With DFT-r2SCAN, we obtain for orthorhombic Cu₄Mg₃Ge₄ in Immm, No. 71 a mean Bader basin volume V_Bader of Mg of 6.3 Å^3, a mean Bader basin volume V_Bader of Cu of 15.2 Å^3 and a mean Bader basin volume V_Bader of Ge of 24.0 Å^3. With DFT-r2SCAN, we obtain for CaMg6Ga6 in Immm a shear elastic modulus of 24.0 GPa, a Young's modulus of 62.3 GPa, a Poisson's ratio (μ) of 0.30, a volumetric mass density of 3.88 g/cm3, a bulk modulus under hydrostatic loading of 51.8 GPa and an A^U of 0.30. With r2SCAN+rVV10, we obtain for monoclinic RhInF₆ in C2/m, No. 12 an avg. Bader charge (In) of 2.22 e, an avg. Bader charge (Rh) of 1.71 e and an avg. Bader charge (F) of -0.66 e. With DFT-r2SCAN, we obtain for orthorhombic PdDyAs in Pnma, No. 62 a ΔHf of -1.3 eV atom⁻¹. Calculations on monoclinic NbAlCaO₅ in C2/c, No. 15 with DFT-HSE06 yield a computed minimum vertical gap between the valence and conduction bands of 4.86 eV and a computed band gap with SOC of 4.78 eV. With r2SCAN+rVV10, we obtain for orthorhombic AuNa₂Sb in Cmcm, No. 63 an elastic modulus c44 of 29.5 GPa, an elastic modulus c55 of 11.6 GPa and an elastic modulus c66 of 8.5 GPa. Calculations on orthorhombic AgCu₂Sc₆ in Immm, No. 71 with DFT-r2SCAN yield a net spin moment of 0.1 μ_B/atom. Calculations on the 121Sb Mössbauer spectrum of AgPdSbO4 in Imma with DFT-r2SCAN yield a Sb IS vs. InSb of 6.81 mm/s, a Sb quadrupole coupling constant of 4.01 mm/s, an electric field gradient Vzz at Sb of -9.15 ×10²¹ V/m² and an asymmetry parameter η of the Sb EFG tensor of 0.34. With DFT-r2SCAN, we obtain for Ac2O3 in P-3m1 a bulk modulus of 108 GPa. With DFT-r2SCAN, we obtain for monoclinic Zr₂HfNp₃N₆ in C2/m, No. 12 a net spin moment of 0.0 μ_B/atom. Calculations on monoclinic Ga₇Ir₄La₃ in C2/m, No. 12 with DFT-r2SCAN yield a density of states at the Fermi level with spin-orbit coupling of 0.49 per eV per atom. With DFT-r2SCAN, we obtain for tetragonal Zn₂Tl₂RbF₇ in I4/mmm, No. 139 a computed minimum vertical gap between the valence and conduction bands of 4.44 eV and a computed band gap with SOC of 4.19 eV. Calculations on orthorhombic Sn₃Ni₂Y₃ in Cmcm, No. 63 with DFT-r2SCAN yield an orbital-resolved DOS at EF for Y 4d (eV⁻¹ per Y atom) of 0.49, an orbital-resolved DOS at EF for Ni 3d (eV⁻¹ per Ni atom) of 0.34, an orbital-resolved DOS at EF for Sn 5s (eV⁻¹ per Sn atom) of 0.016 and an orbital-resolved DOS at EF for Sn 5p (eV⁻¹ per Sn atom) of 0.20. With DFT-r2SCAN, we obtain for orthorhombic ZnAuSr₂ in Amm2, No. 38 a volume of 30 Å³/atom. With DFT-HSE06, we obtain for Li2CaTa2O7 in I4/mmm a computed Eg of 3.7 eV. Calculations on cubic CuPdRhFe in F4̄3m, No. 216 with DFT-r2SCAN yield a DOS(EF) of 0.30 per eV per atom. Calculations on orthorhombic EuCs₂Cl₅ in Pnma, No. 62 with r2SCAN+rVV10 yield a Cs 5p PDOS per atom integrated over occupied states of 6.0, an occupied Cs 5p band center relative to the valence band maximum of -6.13 eV, a Eu 5d PDOS per atom integrated over occupied states of 1.8, a Eu 4f PDOS per atom integrated over occupied states of 6.3, an occupied Eu 4f band center relative to the valence band maximum of -1.03 eV and a Cl 3p PDOS per atom integrated over occupied states of 5.5. With DFT-r2SCAN, we obtain for tetragonal Ir₂Ca₂GeSi in P4mm, No. 99 an interband imaginary permittivity ε″ at 0.5 eV of 10, an interband imaginary permittivity ε″ at 0.75 eV of 3.1, an interband imaginary permittivity ε″ at 1 eV of 7.1, an interband imaginary permittivity ε″ at 1.25 eV of 18, an interband imaginary permittivity ε″ at 1.5 eV of 21 and an interband imaginary permittivity ε″ at 2 eV of 15. Calculations on hexagonal HgMg₃ in P6₃/mmc, No. 194 with DFT-r2SCAN yield a worst-axis ρ0λ of 27.6 ×10⁻¹⁶ Ω m². With DFT-r2SCAN, we obtain for rhombohedral Rh₈LaCa₃ in R3m, No. 160 a bare plasma frequency ωpl of 4.30 eV, an rms band velocity at the Fermi level of 3.68 ×10⁵ m/s, an electrical resistivity times electron MFP of 10.8 ×10⁻¹⁶ Ω m², a smallest principal plasma frequency of 4.14 eV, a largest principal value of ωp of 4.38 eV and a ρλ product along the best axis of 10.4 ×10⁻¹⁶ Ω m². With DFT-r2SCAN, we obtain for hexagonal ZnCuNi₆ in P6̄m2, No. 187 a bulk modulus of 197 GPa. With DFT-r2SCAN, we obtain for monoclinic TiAs₂ in C2/m, No. 12 an interband imaginary permittivity ε″ at 3 eV of 20 and an interband imaginary permittivity ε″ at 5 eV of 12. With DFT-r2SCAN, we obtain for EuBiO2F in P21/m a ΔHf of -2.5 eV atom⁻¹. Calculations on cubic GaAuHf₆ in Pm3̄, No. 200 with DFT-r2SCAN yield a shear elastic modulus of 68.9 GPa, a Young's modulus of 174 GPa, a Poisson's ratio (μ) of 0.26, a volumetric mass density of 13.8 g/cm3, a bulk modulus under hydrostatic loading of 123 GPa and an A^U of 0.42. With r2SCAN+rVV10, we obtain for orthorhombic C₇H₆CuN₄ in Cmcm, No. 63 a Cu 3d PDOS per atom integrated over occupied states of 9.3, an occupied Cu 3d band center relative to the valence band maximum of -2.80 eV, a C 2p PDOS per atom integrated over occupied states of 2.8, an occupied C 2p band center relative to the valence band maximum of -5.11 eV, a N 2p PDOS per atom integrated over occupied states of 3.4 and an occupied N 2p band center relative to the valence band maximum of -4.81 eV. With DFT-r2SCAN, we obtain for monoclinic Sc₆AsS₃ in P2₁/m, No. 11 a Sc 3d PDOS per atom integrated over occupied states of 2.0, an occupied Sc 3d band centre relative to EF of -2.23 eV, an As 4s PDOS per atom integrated over occupied states of 1.6, an occupied As 4s band centre relative to EF of -11.58 eV, an As 4p PDOS per atom integrated over occupied states of 4.0 and an occupied As 4p band centre relative to EF of -3.48 eV. With r2SCAN+U, we obtain for tetragonal CoRb₂F₄ in I4/mmm, No. 139 a Rb 4p PDOS per atom integrated over occupied states of 6.0, an occupied Rb 4p band center relative to the valence band maximum of -9.19 eV, a Co 3d PDOS per atom integrated over occupied states of 7.1, an occupied Co 3d band center relative to the valence band maximum of -2.16 eV, a F 2p PDOS per atom integrated over occupied states of 5.8 and an occupied F 2p band center relative to the valence band maximum of -3.31 eV. Calculations on Sc6C2Se3S in C2/m with DFT-r2SCAN yield a bulk modulus of 111 GPa. With DFT-r2SCAN, we obtain for orthorhombic OsCsO₃N in Pnma, No. 62 a hole eff. mass (a direction) of 4.6 m₀, a hole effective mass along the c axis of 6.5 m₀ and a mh* (∥ b) of 8.5 m₀. Calculations on orthorhombic TaLaN₂ in Pnma, No. 62 with DFT-r2SCAN yield a N 2p PDOS per atom integrated over occupied states of 4.0 and an occupied N 2p band centre relative to EF of -4.63 eV. With DFT-HSE06, we obtain for Cs2Ca2BiSb in P4mm a computed Eg of 2.0 eV. With r2SCAN+rVV10, we obtain for Nb3MoSeS7 in R3m an elastic modulus c11 of 187 GPa, an elastic modulus c12 of 68.8 GPa, an elastic modulus c13 of 10.9 GPa, an elastic modulus c33 of 49.1 GPa, an elastic modulus c44 of 13.0 GPa and an elastic modulus c14 of 3.0 GPa.